Calculated properties

* HfS2 (space group R-3m): r2SCAN+rVV10 effective mass of holes in the a–b plane 2.4 m0, hole effective mass along [001] 0.37 m0
* Li5AlCl8 (space group Cmmm, no. 65): r²SCAN band gap Eg neglecting spin-orbit coupling (r2SCAN) 6.09 eV
* hydrazinium pentazolate (space group P21/c, no. 14): r2SCAN+rVV10 mean N Bader volume 12.5 Å^3, mean H Bader volume 2.7 Å^3
* NpI2Cl5 (space group P-1, no. 2): r2SCAN+rVV10 effective density of states in the valence band at 300 K 6.6e+20 cm^-3, splitting between the top valence band and the next same-spin band 0.10 eV, absolute VBM↑–VBM↓ separation 0.06 eV
* C9H11ClN4 (space group P-1, no. 2): r2SCAN+rVV10 B/G 2.69, longitudinal speed of sound 3.34 km/s, shear wave velocity 1.67 km/s, Debye velocity 1.87 km/s, Debye characteristic temperature 261 K, minimum lattice thermal conductivity 0.82 W/(m K)
* La3Pd2CuAl3 (space group P-62m, no. 189): r²SCAN ρλ figure of merit along the worst transport axis 27.3 ×10⁻¹⁶ Ω m²
* PaTc2Ga (space group P4/mmm, no. 123): r²SCAN Pa 6d orbital occupancy per atom 3.3, occupied Pa 6d band center relative to the Fermi level -3.00 eV, Pa 5f orbital occupancy per atom 1.8, occupied Pa 5f band center relative to the Fermi level -1.41 eV, Tc 4d orbital occupancy per atom 6.1, occupied Tc 4d band center relative to the Fermi level -1.98 eV
* Y6BiP4 (space group Cmcm, no. 63): r2SCAN+rVV10 volume scaling exponent of the magnetic moment -0.12, bulk modulus (K) 78.6 GPa
* SrAg2PuCl8 (space group P-1, no. 2): r2SCAN+rVV10 electron effective mass at 6° from [111] 33 m0
* K2La2US6 (space group C2/m, no. 12): r2SCAN+rVV10 K 3p orbital occupancy per atom 6.0, occupied K 3p band center relative to the valence band maximum -13.85 eV, La 5d orbital occupancy per atom 1.7, La 4f orbital occupancy per atom 0.2, occupied La 4f band center relative to the valence band maximum -2.01 eV, U 6d orbital occupancy per atom 2.3
* Sc6IrGa3 (space group P21/m, no. 11): r²SCAN Ga 4p orbital occupancy per atom 2.6, occupied Ga 4p band center relative to the Fermi level -2.33 eV
* Sr3Ag4Sn4 (space group Immm, no. 71): r²SCAN mean Bader charge on strontium atoms 1.42 e, mean Bader charge on silver atoms -0.57 e, mean Bader charge on tin atoms -0.50 e
* Rb2KPa3S8 (space group R3m, no. 160): r2SCAN+rVV10 absolute local spin moment on Pa including SOC 0.51 μ_B, net μ_spin (SOC) 1.77 μB per formula unit
* Li3Ni2SbO6 (space group C2/m): r2SCAN+U O 2p orbital occupancy per atom 5.2, occupied O 2p band center relative to the valence band maximum -2.77 eV
* cobalt monogermanide (space group P63/mmc, no. 194): r²SCAN shear modulus 65.2 GPa, Young's modulus E 174 GPa, Poisson's ratio ν 0.33, density 8.18 g/cc, bulk modulus (K) 171 GPa, universal anisotropic index 3.1 [experiment: CoGe (Ni3Sn4 type, C2/m): density = 8.24 g/cm³ (pycnometric)]
* Cu3TaNbO8 (space group P1, no. 1): r²SCAN B/G 2.19, longitudinal speed of sound 5.46 km/s, shear wave velocity 2.91 km/s, Debye velocity 3.25 km/s, Debye characteristic temperature 429 K, minimum lattice thermal conductivity 1.2 W/(m K)
* SrNi2Cu (space group R3m, no. 160): r²SCAN incompressibility 75 GPa
* Ba2CaAu3Bi4 (space group P-4m2, no. 115): r2SCAN+rVV10 ratio of absorption cross-section to particle volume for a small sphere suspended in water at wavelengths of 400 to 700 nm 15 μm²/μm³, ratio of absorption cross-section to particle volume for a small sphere suspended in water at wavelengths of 700 to 1350 nm 7.4 μm²/μm³
* CaLaAgSe3 (space group P21/m, no. 11): r2SCAN+SOC VB spin splitting 0.00 meV, valence-band linear Rashba/Dresselhaus spin-splitting coefficient 0.00 eV Å, spin splitting ΔCB 0.00 meV, conduction-band spin-splitting constant α 0.00 eV Å
* Rb5O2F (space group Cmcm): r2SCAN+rVV10 EFG Vzz (O) -0.69 ×10²¹ V/m², ηQ(O) 0.58, magnitude of e²qQ/h at the O site 0.427 MHz, position of the highest-frequency peak in the oxygen NQR spectrum 0.121 MHz, EFG Vzz (F) 0.81 ×10²¹ V/m², ηQ(F) 0.84
* RhPd2Al4 (space group Cmmm, no. 65): r²SCAN mean Rh Bader volume 27.2 Å^3, mean Pd Bader volume 24.7 Å^3, mean Al Bader volume 7.4 Å^3
* FeRhIr4 (space group Pmmm): r²SCAN heat of formation 0.0 eV/atom
* CsSnSeS2 (space group P-1, no. 2): r2SCAN+rVV10 mean Bader charge on cesium atoms 0.82 e, mean Bader charge on tin atoms 1.57 e, mean Bader charge on selenium atoms -0.45 e, mean Bader charge on sulfur atoms -0.97 e
* HfPd12Cu6 (space group R-3): r²SCAN plasma frequency ωp 3.44 eV, root-mean-square Fermi velocity 4.03 ×10⁵ m/s, ρλ 19.8 ×10⁻¹⁶ Ω m², lowest free-carrier plasma energy 2.84 eV, Drude plasma energy (maximum over directions) 4.40 eV, product of resistivity and electron mean free path along the most favourable axis 12.5 ×10⁻¹⁶ Ω m²